First-principles data

At the DFT-HSE06 level, Ta3Tl [P4/mmm] shows a density of states within about 0.2 eV of the Fermi level of 0.391 states/eV per atom and a mean Fermi velocity of 4.302 10⁵ m/s.
At the DFT-r2SCAN level, monoclinic indium orthotantalate [C2/m] (uniaxial strain ∥ [010]: +1.5%) shows a longest distance from Ta to its first shell of neighbours of 2.256 Å and a mean transverse strain of -0.461 %.
At the r²SCAN+D3(BJ) level, monoclinic ordered Al0.5In0.5GaO3 [Cm] shows a mean electron mass of 0.28 m_e.
According to DFT-PBEsol, orthorhombic Al3BP3N [Pmm2] (remark: without LO-TO splitting) has a top optical phonon of 695 cm-1.
At the vdW-DF2 level, monoclinic CaSb2S3O [Cm] (remark: doubtful: it relaxed to a cell whose proportions differ from the given one's by over 8%) shows a volume of 26.9 Å³/atom.
At the PET-OMat-S (machine-learned potential) level, CdPt5P [P4/mmm] shows a lowest optical phonon at the zone centre (negative if imaginary) of 48.33 cm⁻¹.
At the r²SCAN+rVV10+SOC level, trigonal VWSe2Te2 [P3m1] shows a density of states within about 0.2 eV of the Fermi level of 0.136 states/eV per atom, a largest spin moment on one atom of 1.140 μB and a largest orbital moment on one atom, in size of 0.012 μB.
According to DFT-PBEsol, Ti6Cd2Cu [Fmmm] (+2.25% uniaxial strain along [010]) has a density of states within about 0.2 eV of the Fermi level of 0.858 states/eV per atom, an energy relative to the unstrained cell of 0.901 meV/atom and a uniaxial stress, positive in tension of 0.770 GPa.
Measurements on Zn2GeO4 (R-3) find a band gap of 4.9 eV (300 K). According to DFT-HSE06, cubic spinel zinc orthogermanate [Fd-3m] has a computed band gap of 3.47 eV.
According to DFT-PBEsol, tetragonal RhPt [P4/mmm] (remark: doubtful) has a mean Fermi velocity of 3.973 10⁵ m/s.
At the DFT-PBEsol level, monoclinic BaPdO3 [C2/m] (remark: doubtful) shows a hole mass (harmonic mean over directions) of 2.255 m_e.
At the DFT-PBEsol level, tetragonal CaSnN2 [I-42d] shows an energy of formation of -0.51 eV/atom.
At the DFT-r2SCAN level, tetragonal AgCu [P4/nmm] shows a volume of 14.4 Å³/atom.
According to DFT-r2SCAN, triclinic ordered AuAlSTe0.5Se0.5 [P1] has a mean electron mass of 0.58 m_e.
According to DFT-HSE06, orthorhombic Li2MgBr4 [Cmmm] has a computed smallest direct gap of 5.830 eV.
According to PET-OMat-S (machine-learned potential), Mg2SnSiN4 [I-42m] has a volume of 12.4 Å³/atom.
According to DFT-r2SCAN, MoAg2Cu [I4/mmm] (on the lattice of MoRh2Cu) has a computed band gap of 0.00 eV.
According to DFT-HSE06, rhombohedral Au2SnSb [R-3m] (ε_biax = +1.5% in the (11-20) plane, all other strains zero) has a density of states within about 0.2 eV of the Fermi level of 0.397 states/eV per atom and a mean Fermi velocity of 10.93 10⁵ m/s.
At the SevenNet-l3i5 (machine-learned potential) level, orthorhombic AlBiO4 [Cmcm] shows an energy of formation of -1.51 eV/atom.
According to HISS, orthorhombic Ga2GeO5 [Cmcm] has a computed smallest direct gap of 6.161 eV.
When In2S3 (β, I41/amd) is measured, the electronic permittivity is 6.5 (300 K, n-type). When In2S3 (γ, P-3m1) is measured, the refractive index is 3.06 (300 K, As-doped). According to DFT-r2SCAN, In2S3 [C2/m] (+3% biaxial strain in the (001) plane, other dimensions held) has a mean electronic relative permittivity of 6.963 and a long-wavelength refractive index (mean over directions) of 2.639.
At the DFT-HSE06 level, rhombohedral ordered Ge0.375Si0.625 [R3m] shows a volume of 21.1 Å³/atom.
In the lab, GeS2 (phase not stated) shows a band gap of 3.4 eV. According to DFT-HSE06, orthorhombic germanium disulphide [Pna21] has a computed band gap of 3.46 eV.
According to DFT-r2SCAN, tetragonal BaCoNiSb2 [I-4m2] has a lowest optical phonon at the zone centre (negative if imaginary) of 51.87 cm⁻¹.
According to MACE-MPA-0 (machine-learned potential), pyrochlore Lu2Hf2O7 [Fd-3m] has a volume of 12.7 Å³/atom.
According to DFT-r2SCAN, hexagonal Zr3Cd3Cu2 [P-62m] (lattice fixed to that of Zr3Au3Cu2) has a density of states within about 0.2 eV of the Fermi level of 1.033 states/eV per atom.
At the DFT-HSE06 level, rhombohedral diyttrium triselenide [R-3c] (remark: without LO-TO splitting) shows a top optical phonon of 202 cm-1.
According to PET-OMat-S (machine-learned potential), rhombohedral LiGeNO [R3m] (remark: without LO-TO splitting) has a top optical phonon of 755 cm-1.
At the DFT (LDA) level, orthorhombic W2IrCo [Pmmm] shows a density of states within about 0.2 eV of the Fermi level of 0.566 states/eV per atom and a mean Fermi velocity of 4.768 10⁵ m/s.
At the DFT-r2SCAN level, hexagonal Sr2NiCuSb2 [P-6m2] shows a computed band gap of 0.00 eV.
At the MACE-MPA-0 (machine-learned potential) level, Sc2Au3In2 [R-3m] shows a volume of 21.6 Å³/atom.
According to DFT-PBEsol, cubic yttrium orthoniobate [F-43m] has an energy of formation of -2.96 eV/atom.